Relaxed structures from a DFT study of interstitial H at the In core of the perfect 60° dislocation in InP (F-43m)

They can include metastable forms and reference structures, such as a clean host or a free molecule. Learned potentials proposed many of the starting structures, and made any amorphous part.

The defect in the dipole's cell (HIn288P288, charge -1), relaxed in r2SCAN:
577
Lattice="19.6787 -20.5315 -0.9592 23.5939 20.5315 0.4259 0 0 16.707" pbc="T T T"
P 25.741 -0.449 -0.322
P 23.899 -3.848 -0.061
In 19.039 -2.975 -0.069
In 26.298 -2.967 -0.052
P 16.701 -3.885 0.038
P 31.571 -3.538 0.042
P 21.697 -7.26 0.123
P 29.084 -7.181 0.126
In 24.099 -6.405 0.089
P 21.529 -17.527 0.212
In 23.984 -16.655 0.204
P 24.14 -14.087 0.223
In 26.585 -13.254 0.227
P 26.64 -10.667 0.188
In 21.766 -9.819 0.199
In 29.074 -9.794 0.21
In 16.898 -6.423 0.207
In 31.505 -6.19 0.173
P 11.424 -0.633 0.234
In 16.795 -16.683 0.264
P 16.942 -14.129 0.338
In 19.335 -13.244 0.262
P 19.369 -10.688 0.262
In 14.614 -9.853 0.399
P 14.544 -7.323 0.41
In 34.212 -2.805 0.397
P 12.238 -10.715 0.54
In 12.061 -3.088 0.451
P 34.975 -0.342 0.55
In 9.822 -6.619 0.644
P 42.186 -0.462 0.58
In 37.455 0.444 0.556
P 7.408 -7.334 0.773
P 9.802 -4.13 0.798
P 37.993 2.96 0.763
In 5.367 -2.933 0.933
In 33.449 4.065 0.937
In 35.846 7.298 0.892
P 33.432 6.574 1.016
P 6.061 -0.45 1.14
In 1.355 0.471 1.105
In 31.014 10.679 1.119
In 8.587 0.385 1.162
P 9.221 2.901 1.193
P 31.076 3.249 1.181
In 28.649 7.374 1.236
P 28.609 9.897 1.243
In 11.799 3.608 1.277
P 11.774 6.256 1.255
P 26.302 6.432 1.341
In 14.187 7.212 1.32
P 14.206 9.829 1.254
In 16.645 10.669 1.327
In 23.886 10.687 1.323
P 16.727 13.253 1.319
In 26.348 14.152 1.311
P 16.852 2.956 1.447
In 26.439 3.887 1.408
P 19.113 6.388 1.39
In 21.519 7.247 1.386
P 21.485 9.81 1.351
P 23.955 13.245 1.352
In 19.181 14.081 1.367
P 26.555 16.701 1.397
P 14.916 -0.558 1.463
P 24.096 2.966 1.502
In 19.261 3.822 1.483
P 19.48 16.636 1.479
In 21.923 17.55 1.453
In 17.254 0.404 1.633
P 22.147 -0.459 1.732
P 29.31 -0.406 1.724
In 24.514 0.432 1.73
In 31.436 0.858 1.877
P 20.264 -3.851 2.041
P 27.674 -3.791 2.05
In 22.642 -2.984 2.001
In 15.491 -3.008 2.106
In 30.122 -2.866 2.089
P 25.367 -7.239 2.185
In 20.475 -6.401 2.205
In 27.788 -6.364 2.198
P 17.935 -17.566 2.343
In 20.353 -16.658 2.301
P 20.52 -14.1 2.344
In 22.937 -13.231 2.311
P 22.987 -10.665 2.288
P 30.275 -10.716 2.312
In 25.407 -9.813 2.269
P 18.099 -7.281 2.295
P 32.723 -7.146 2.283
In 15.791 -13.244 2.438
In 18.178 -9.828 2.354
In 35.197 -6.374 2.436
P 15.798 -10.704 2.476
In 13.354 -6.486 2.511
P 13.215 -3.965 2.518
P 35.398 -3.797 2.472
In 11.041 -9.917 2.645
In 37.919 -2.974 2.559
P 38.577 -0.472 2.64
P 11.008 -7.408 2.715
In 41.031 0.435 2.656
In 34.04 0.661 2.735
In 6.286 -6.446 2.881
In 8.779 -3.177 2.916
In 36.926 3.908 2.87
P 6.38 -3.91 3.002
P 34.539 3.148 3.016
P 37.002 6.439 2.966
In 32.251 7.361 3.128
P 2.487 -0.428 3.183
In 4.947 0.466 3.223
P 5.492 2.998 3.249
P 32.212 9.878 3.192
P 9.53 -0.735 3.281
In 7.998 3.801 3.276
In 29.921 4.053 3.293
P 8.108 6.387 3.279
P 29.856 6.566 3.308
In 10.571 7.194 3.328
In 27.442 10.728 3.346
In 13 10.759 3.323
In 13.556 0.256 3.427
P 13.137 2.84 3.388
P 15.448 6.371 3.426
In 25.111 7.28 3.431
P 17.861 9.807 3.42
P 25.063 9.831 3.41
In 20.283 10.659 3.44
P 27.479 13.266 3.389
In 22.786 14.106 3.447
P 27.641 3.018 3.499
In 15.551 3.783 3.503
P 22.729 6.396 3.482
In 17.872 7.23 3.467
P 20.368 13.223 3.455
P 23.045 16.66 3.532
In 25.458 17.593 3.501
P 20.509 2.97 3.594
In 22.892 3.841 3.576
P 18.529 -0.457 3.763
P 25.767 -0.458 3.844
In 20.901 0.426 3.781
In 28.097 0.51 3.787
P 23.926 -3.841 4.106
In 19.031 -2.975 4.103
In 26.34 -2.977 4.105
P 16.695 -3.887 4.212
P 31.58 -3.558 4.243
P 21.704 -7.255 4.297
P 29.086 -7.18 4.303
In 24.108 -6.4 4.26
P 21.527 -17.526 4.381
In 16.8 -16.682 4.443
In 23.983 -16.653 4.376
P 24.14 -14.086 4.397
In 26.585 -13.252 4.402
In 19.338 -13.242 4.439
P 19.373 -10.686 4.437
P 26.641 -10.665 4.364
In 21.771 -9.815 4.374
In 29.074 -9.792 4.386
In 16.895 -6.424 4.382
In 31.513 -6.208 4.353
P 11.424 -0.636 4.414
P 16.944 -14.128 4.515
In 14.611 -9.857 4.576
P 14.541 -7.327 4.586
In 12.061 -3.09 4.629
In 34.221 -2.877 4.561
P 12.234 -10.723 4.717
P 42.19 -0.47 4.719
In 37.501 0.437 4.748
In 9.821 -6.622 4.822
P 35.033 -0.409 4.785
P 37.997 2.96 4.947
P 7.407 -7.34 4.951
P 9.802 -4.133 4.976
In 5.374 -2.932 5.109
In 33.44 4.039 5.144
In 35.844 7.29 5.073
P 33.432 6.552 5.199
P 6.061 -0.447 5.317
In 8.587 0.387 5.339
In 1.357 0.471 5.264
In 31.011 10.673 5.299
P 9.221 2.902 5.368
P 31.082 3.183 5.369
P 11.774 6.258 5.429
In 28.663 7.336 5.418
P 14.203 9.833 5.426
P 28.614 9.866 5.418
In 11.799 3.61 5.453
P 26.306 6.418 5.514
In 14.186 7.215 5.495
P 21.483 9.808 5.529
In 16.642 10.674 5.497
In 23.882 10.687 5.503
P 23.952 13.245 5.53
P 16.723 13.258 5.485
In 19.171 14.096 5.536
In 26.344 14.156 5.485
P 14.915 -0.56 5.64
P 16.851 2.955 5.623
In 26.459 3.871 5.591
P 19.109 6.389 5.567
In 21.516 7.246 5.565
P 19.411 16.656 5.597
P 26.565 16.703 5.575
In 21.872 17.55 5.607
P 24.107 2.963 5.673
In 19.258 3.823 5.661
In 17.252 0.403 5.808
P 22.152 -0.458 5.897
P 29.33 -0.407 5.917
In 24.521 0.429 5.896
P 20.257 -3.853 6.207
P 27.668 -3.796 6.232
In 22.633 -2.986 6.156
In 31.464 0.824 6.233
In 15.491 -3.01 6.284
In 30.116 -2.876 6.264
In 25.408 -9.815 6.445
P 25.366 -7.241 6.361
In 20.473 -6.403 6.376
In 27.786 -6.369 6.373
P 17.949 -17.561 6.518
In 20.364 -16.655 6.475
P 20.525 -14.097 6.52
In 22.94 -13.23 6.487
P 22.987 -10.665 6.464
P 30.273 -10.721 6.488
In 18.177 -9.828 6.529
P 18.097 -7.281 6.469
P 32.721 -7.158 6.469
In 15.792 -13.243 6.615
In 35.197 -6.395 6.61
P 15.797 -10.704 6.652
In 13.352 -6.489 6.688
P 13.215 -3.968 6.697
P 35.398 -3.825 6.66
In 37.918 -2.982 6.726
In 11.038 -9.922 6.823
P 38.666 -0.498 6.791
In 41.094 0.437 6.811
P 11.007 -7.412 6.891
In 34.109 0.656 6.944
In 6.285 -6.445 7.055
In 8.78 -3.176 7.094
In 36.929 3.91 7.055
P 37.002 6.439 7.148
P 6.38 -3.909 7.18
P 34.544 3.149 7.221
In 32.247 7.35 7.31
P 2.474 -0.423 7.355
In 4.938 0.466 7.397
P 5.489 2.998 7.422
P 32.21 9.868 7.369
P 9.531 -0.734 7.458
In 7.996 3.799 7.451
In 29.958 3.995 7.525
P 8.106 6.385 7.454
P 29.863 6.519 7.49
In 10.569 7.19 7.504
In 27.438 10.731 7.507
In 12.999 10.75 7.5
In 13.556 0.256 7.604
P 13.137 2.84 7.564
P 15.448 6.371 7.6
In 17.871 7.234 7.644
In 25.113 7.269 7.606
P 17.857 9.812 7.594
P 25.064 9.824 7.584
In 20.28 10.663 7.613
P 20.363 13.229 7.622
P 27.478 13.268 7.559
In 22.781 14.112 7.621
P 27.649 3.001 7.681
In 15.551 3.782 7.679
In 22.897 3.836 7.749
P 22.729 6.392 7.656
P 23.033 16.668 7.679
In 25.45 17.597 7.665
P 20.512 2.967 7.766
P 18.529 -0.46 7.935
In 20.901 0.422 7.949
P 25.747 -0.461 8.014
In 28.086 0.489 7.981
P 23.878 -3.856 8.267
In 19.037 -2.977 8.28
In 26.272 -2.985 8.251
In 24.094 -6.412 8.432
P 16.699 -3.887 8.389
P 31.559 -3.562 8.429
P 26.638 -10.671 8.541
In 21.766 -9.821 8.549
P 21.692 -7.263 8.471
P 29.08 -7.19 8.48
In 31.504 -6.21 8.529
P 21.531 -17.525 8.558
In 16.816 -16.676 8.62
In 23.985 -16.655 8.553
P 24.14 -14.088 8.574
In 26.585 -13.257 8.579
In 19.342 -13.242 8.615
P 19.369 -10.688 8.613
In 29.073 -9.803 8.564
In 16.895 -6.425 8.558
P 11.424 -0.634 8.592
P 16.95 -14.124 8.691
In 34.21 -2.864 8.726
In 14.608 -9.86 8.753
P 14.541 -7.329 8.762
In 12.062 -3.089 8.807
P 12.232 -10.727 8.894
P 35.232 -0.486 8.872
P 42.191 -0.46 8.911
In 37.643 0.438 8.897
In 9.822 -6.621 8.998
P 7.407 -7.336 9.125
P 38.018 2.969 9.124
P 9.804 -4.132 9.154
In 5.364 -2.932 9.284
In 35.833 7.283 9.253
In 1.359 0.472 9.448
In 33.397 4.017 9.351
P 33.423 6.537 9.381
P 6.053 -0.447 9.492
In 8.581 0.385 9.514
P 9.218 2.9 9.544
In 31.011 10.677 9.472
P 31.075 3.089 9.611
In 11.797 3.606 9.63
P 11.773 6.254 9.605
In 28.649 7.36 9.567
P 14.206 9.824 9.601
P 28.608 9.886 9.58
P 19.112 6.388 9.741
P 26.307 6.407 9.686
In 14.187 7.208 9.672
In 21.518 7.247 9.74
P 21.483 9.811 9.702
In 16.643 10.672 9.677
In 23.883 10.688 9.675
P 23.951 13.248 9.702
P 16.72 13.258 9.671
In 19.174 14.083 9.714
In 26.345 14.155 9.658
P 19.456 16.643 9.738
P 26.552 16.705 9.746
P 14.919 -0.558 9.817
P 16.853 2.955 9.799
P 24.106 2.961 9.848
In 19.262 3.821 9.835
In 26.466 3.855 9.775
In 21.908 17.556 9.773
In 17.258 0.403 9.984
P 22.136 -0.466 10.07
P 29.306 -0.394 10.092
In 24.5 0.424 10.066
In 22.637 -2.99 10.344
In 29.91 -2.878 10.309
P 20.259 -3.855 10.389
P 27.536 -3.842 10.371
P 25.335 -7.266 10.535
In 27.75 -6.406 10.537
In 15.495 -3.008 10.46
P 22.975 -10.676 10.64
In 25.393 -9.834 10.62
P 18.096 -7.282 10.647
P 32.729 -7.166 10.639
In 20.472 -6.405 10.555
In 31.489 0.719 10.636
P 17.956 -17.559 10.7
In 20.369 -16.658 10.654
P 20.522 -14.101 10.698
In 22.936 -13.239 10.664
P 30.272 -10.727 10.666
In 18.177 -9.828 10.706
In 15.794 -13.243 10.79
P 15.798 -10.703 10.829
In 35.21 -6.41 10.815
P 35.474 -3.827 10.796
In 13.355 -6.486 10.864
P 13.219 -3.965 10.873
In 38.029 -2.976 10.861
In 34.18 0.592 10.912
In 11.041 -9.916 10.998
P 38.662 -0.474 11.021
In 41.094 0.439 11.016
P 11.01 -7.406 11.068
In 6.284 -6.444 11.231
In 36.914 3.908 11.226
In 8.777 -3.176 11.269
P 37.005 6.439 11.32
P 6.377 -3.908 11.354
P 34.548 3.106 11.387
P 2.473 -0.425 11.538
In 32.238 7.366 11.479
P 32.213 9.884 11.543
P 9.529 -0.733 11.633
In 4.937 0.465 11.576
P 5.488 2.996 11.601
In 7.996 3.796 11.628
In 29.93 4.085 11.642
P 8.105 6.381 11.632
P 29.836 6.597 11.65
P 13.138 2.84 11.741
In 10.569 7.184 11.681
In 13.003 10.737 11.674
In 27.441 10.728 11.683
P 27.477 13.268 11.734
In 13.558 0.256 11.78
P 15.449 6.37 11.779
P 22.732 6.392 11.831
In 17.874 7.229 11.82
In 25.117 7.273 11.774
P 17.862 9.807 11.77
P 25.064 9.826 11.757
In 20.284 10.663 11.792
P 20.368 13.231 11.801
In 22.787 14.114 11.796
In 25.448 17.596 11.847
P 20.511 2.966 11.943
P 27.661 2.982 11.856
In 15.553 3.781 11.856
In 22.896 3.835 11.923
P 23.028 16.671 11.865
P 18.532 -0.458 12.115
In 20.905 0.422 12.132
P 25.692 -0.474 12.193
In 28.037 0.437 12.15
P 23.888 -3.86 12.462
P 31.041 -3.753 12.53
H 32.347 -3.19 12.469
In 19.039 -2.976 12.46
In 26.286 -2.981 12.465
In 24.093 -6.415 12.616
P 16.701 -3.885 12.567
P 21.528 -17.53 12.74
In 23.981 -16.662 12.733
P 26.615 -10.693 12.719
In 21.766 -9.821 12.729
In 29.045 -9.841 12.742
P 21.691 -7.264 12.651
P 29.015 -7.243 12.658
In 16.898 -6.423 12.736
In 31.441 -6.354 12.7
In 16.829 -16.661 12.8
P 24.131 -14.097 12.753
In 26.575 -13.273 12.758
In 19.345 -13.238 12.793
P 19.37 -10.684 12.791
P 11.424 -0.633 12.766
P 16.953 -14.113 12.869
In 14.615 -9.853 12.93
P 14.545 -7.323 12.94
In 12.062 -3.087 12.982
In 35.094 -2.662 12.983
P 12.239 -10.714 13.07
P 42.189 -0.463 13.109
In 37.59 0.504 13.113
In 9.822 -6.619 13.174
P 35.133 -0.197 13.153
P 7.408 -7.332 13.302
P 9.803 -4.13 13.329
P 38.032 3.01 13.302
In 35.846 7.299 13.424
In 5.366 -2.932 13.461
In 33.427 4.055 13.498
P 33.436 6.57 13.544
In 1.357 0.468 13.634
In 31.443 0.786 13.579
In 31.011 10.681 13.648
P 6.054 -0.447 13.67
In 8.582 0.386 13.691
P 9.218 2.901 13.722
P 31.046 3.303 13.744
In 11.797 3.607 13.807
P 11.773 6.255 13.784
In 28.649 7.368 13.759
P 14.205 9.827 13.784
P 28.607 9.893 13.766
P 16.747 13.243 13.849
In 26.346 14.154 13.836
In 26.458 3.864 13.915
P 19.113 6.388 13.919
P 26.305 6.416 13.862
In 14.187 7.208 13.851
In 21.521 7.246 13.914
P 21.486 9.81 13.879
In 16.648 10.656 13.855
In 23.886 10.689 13.851
P 23.952 13.248 13.879
In 19.193 14.097 13.895
P 26.554 16.703 13.924
P 14.919 -0.557 13.994
P 16.854 2.955 13.977
P 24.103 2.962 14.026
In 19.263 3.821 14.013
P 19.434 16.661 13.956
In 21.896 17.555 13.963
In 17.258 0.403 14.163
P 22.138 -0.464 14.26
P 29.289 -0.349 14.294
In 24.503 0.426 14.264
In 22.638 -2.989 14.529
P 20.26 -3.855 14.57
P 27.596 -3.811 14.602
In 15.495 -3.007 14.637
P 25.347 -7.253 14.718
In 20.472 -6.405 14.735
In 27.764 -6.38 14.741
In 29.977 -2.79 14.696
In 20.366 -16.658 14.836
In 22.937 -13.235 14.843
P 22.979 -10.671 14.819
P 30.273 -10.724 14.844
In 25.398 -9.824 14.802
P 18.096 -7.283 14.826
P 32.725 -7.153 14.822
P 17.952 -17.561 14.88
P 20.522 -14.1 14.876
In 18.176 -9.83 14.885
In 15.785 -13.248 14.969
P 15.796 -10.706 15.007
In 13.356 -6.485 15.041
In 35.216 -6.409 14.959
P 13.218 -3.964 15.049
P 35.541 -3.838 15.135
In 11.042 -9.915 15.174
P 11.01 -7.405 15.244
In 38.061 -2.979 15.153
P 38.635 -0.465 15.204
In 41.072 0.439 15.205
In 33.695 0.652 15.262
In 6.285 -6.443 15.409
In 8.777 -3.175 15.446
In 36.892 3.895 15.404
P 6.377 -3.908 15.531
P 34.517 3.097 15.548
P 36.996 6.431 15.496
In 32.241 7.365 15.649
P 2.476 -0.427 15.721
P 32.213 9.883 15.719
P 9.529 -0.733 15.809
In 4.939 0.463 15.756
P 5.489 2.995 15.781
In 7.997 3.797 15.807
In 29.899 4.077 15.823
P 8.105 6.382 15.811
P 29.84 6.594 15.846
P 13.138 2.841 15.918
In 10.57 7.187 15.861
P 25.065 9.828 15.935
In 13.002 10.747 15.858
In 27.44 10.733 15.867
P 27.478 13.271 15.915
In 13.558 0.257 15.957
P 27.623 3.035 16.038
In 15.553 3.782 16.033
P 15.45 6.371 15.956
P 22.731 6.395 16.009
In 17.875 7.229 15.998
In 25.114 7.274 15.951
P 17.863 9.807 15.953
In 20.285 10.661 15.967
P 20.372 13.229 15.982
In 22.79 14.112 15.978
P 23.031 16.668 16.047
In 25.451 17.593 16.025
P 20.512 2.968 16.122
In 22.896 3.839 16.099
P 18.531 -0.458 16.295
In 20.903 0.424 16.315
In 28.071 0.528 16.314
